compound & symmetry & case & theory & remark & result & observed \\
\hline
ordered In$_{0.2}$Ga$_{0.8}$As & #119 & (1 0 0) slab, 8.1 Å film & hybrid DFT (HSE06) & - & calculated band gap 1.57 eV & In0.2Ga0.8As (alloy, F-43m): band gap = 1.13 eV (film, 300 K, direct, epitaxial single crystal on (100) GaAs, n = 1e17 to 1e18 cm-3, electroreflectance) \\
CdHgZn$_{6}$Te$_{8}$ & #8 & - & DFT (r2SCAN) & - & electron effective mass 0.10 m_e & - \\
Nb$_{4}$W$_{2}$RuCu & #166 & - & DFT (PBEsol) & - & density of states within about 0.4 eV of the Fermi level 0.604 states/eV per atom & - \\
Al2NP & R3m & O substituting for P, 1 in 7 & HSE06+D3(BJ) & - & calculated widest gap near the Fermi level 0.874 eV; calculated gap between filled and empty levels 0.000 eV & - \\
ZrVAg & #129 & tungsten-on-vanadium substitution (W$_\text{V}$), 1 in 8 & DFT (PBEsol) & - & density of states within about 0.4 eV of the Fermi level 0.863 states/eV per atom & - \\
Mg$_{2}$MnIBr$_{5}$ & #8 & - & GW (G₀W₀@r²SCAN) & - & calculated band gap 5.27 eV & - \\
ZrTiSi & #129 & neutral zirconium-on-titanium antisite (ZrTi), 24-atom cell, from the pure elements & DFT (PBEsol) & - & formation energy 0.45 eV & - \\
In3Ga5Sb8 & P-4m2 & - & r²SCAN+D3(BJ) & - & calculated gap between filled and empty levels 0.184 eV & - \\
gamma-gallium selenide & #160 & rhenium-on-gallium substitution (ReGa) (site 2 of 2), 12.5% Re & DFT (LDA) & doubtful: the moment doesn't fit the electron count, so bands are partly filled on this k-mesh & net spin moment of the cell 1.058 μB; largest spin moment on one atom 0.587 μB & - \\
Ba$_{3}$MgGe$_{2}$ & #72 & (0 1 0) slab, 23.0 Å film & LAK & doubtful: it includes the strain energy of another functional's geometry & surface energy 0.39 J/m2 & - \\
In$_{7}$GaGeP$_{7}$ & #1 & middle pair & hybrid DFT (HSE06) & - & calculated widest gap near the Fermi level 0.815 eV; calculated gap between filled and empty levels 0.000 eV & - \\
SnGe$_{3}$Si$_{3}$ & #160 & - & DFT (PBEsol) & - & elastic constant C33 148.7 GPa; elastic constant C44 40.59 GPa; Poisson's ratio (Hill average) 0.243; Vickers hardness (empirical estimate) 6.573 GPa & - \\
MgYScPd$_{3}$ & #139 & - & DFT (PBEsol) & - & longitudinal speed of sound in a polycrystal 4.537 km/s; transverse speed of sound in a polycrystal 2.132 km/s; elastic Debye temperature 272.5 K & - \\
Sc2In2TeSe3 & R3m & - & DFT (PBEsol) & doubtful: the gap is so narrow that the bands may be crossed or inverted & calculated band gap 0.12 eV & - \\
Hf$_{2}$Zr$_{2}$NbN$_{5}$ & #107 & carbon-on-nitrogen substitution (CN) (next to 4 Hf and 2 Zr), 1 in 25 & BEEF-vdW & - & density of states within about 0.4 eV of the Fermi level 0.316 states/eV per atom & - \\
W$_{2}$Rh$_{9}$Zn & #123 & - & PET-OMAD-S (machine-learned potential) & - & formation energy -0.27 eV/atom & - \\
Ca2PbSnO6 & P21/c & (010) surface, 5.8 Å film & hybrid DFT (HSE06) & - & electron affinity 3.87 eV & - \\
HfW$_{2}$TiO$_{8}$ & #44 & neutral tungsten monovacancy (VW) (site 1 of 2), 36-atom cell & DFT (PBEsol) & - & density of states within about 0.4 eV of the Fermi level 0.352 states/eV per atom & - \\
NaMg$_{7}$C$_{12}$ & #12 & close pair & optB86b-vdW & doubtful & net spin moment of the cell 0.365 μB; largest spin moment on one atom 0.028 μB & - \\
La4IrPdTe2 & P2/m & - & vdW-DF3-opt2 & - & density of states within about 0.4 eV of the Fermi level 0.619 states/eV per atom & - \\
NbWCo$_{6}$ & #187 & neutral cobalt monovacancy (VCo) (site 2 of 2), 24-atom cell & DFT (r2SCAN) & doubtful & net spin moment of the cell 7.422 μB & - \\
Cu$_{7}$Au & #187 & - & RPA@r²SCAN & - & energy of mixing from Cu and Au in the P63/mmc structure -20.93 meV/atom & - \\
Ga$_{2}$S$_{2}$Te & #109 & tantalum-on-gallium substitution (TaGa), 1 in 16 & DFT (PBEsol) & - & substitution energy 2.08 eV & - \\
Li2TiO3 & C2/c & (010) surface, 8.6 Å film & WC & - & ionization potential 6.31 eV & - \\